Calculated properties

| Crystal | Space group | Case | Theory | Remark | Calculated band gap [eV] | experimental value |
|---|---|---|---|---|---|---|
| CdTi2C MAX phase | - | - | rSCAN | - | 0.00 | - |
| GaCu3Mg4 | P4/mmm, tetragonal | on the lattice of Mg4Au3Ga | rVV10 | - | 0.00 | - |
| 3C-aluminum nitride | - | -0.75% uniaxial strain along [111] | QSGW | - | 5.71 | unstrained AlN (zincblende, F-43m): band gap 5.4 eV (298 K) |
| Al4ZnAs4S | R3m, rhombohedral | +2.4% biaxial strain in the (0001) plane | HLE17 | - | 2.01 | - |
| trigonal BaSi2 | P-3m1 | +1.5% biaxial strain in the (0001) plane | HSEsol | - | 0.00 | unstrained BaSi2 (orthorhombic): band gap 1.3 eV (polycrystal, resistivity vs temperature) |
| orthorhombic Sb2Se3 | Pnma | -3% biaxial strain in the (010) plane | GW (G₀W₀@HSE06) | - | 1.30 | unstrained Sb2Se3 (Pnma): band gap 1.2 eV (300 K) |
| ordered PbSnS0.5Se1.5 | Pmm2, orthorhombic | - | r2SCAN meta-GGA | doubtful: the gap is so narrow that the bands may be crossed or inverted | 0.13 | - |
| Zn2Sn2P3As | C2 | - | HISS | - | 1.91 | - |
| PdBaH2 | R-3m, rhombohedral | - | r2SCAN meta-GGA | - | 1.17 | - |
| Ru2W2CN | Imm2, orthorhombic | - | HSE06 hybrid DFT | - | 0.00 | - |
| Mg2STe | P3m1 | - | r2SCAN meta-GGA | - | 2.12 | - |
| YFI2 | P6_3/mmc, hexagonal | +1.5% biaxial strain in the (11-20) plane | DD-RSH-CAM | - | 4.50 | - |
| AlAuTe2 | I-42d, tetragonal | - | revM06 | - | 2.71 | - |
| Zn3BeSe4 | I-42m, tetragonal | - | LAK | - | 2.89 | - |
| rock-salt RbI | Fm-3m | - | DFT-LDA | - | 3.75 | band gap 6.3 eV (NaCl structure) |
| Zr2N2Te | P6_3/mmc, hexagonal | -1% biaxial strain in the (0001) plane | DFT (PBEsol) | - | 0.00 | - |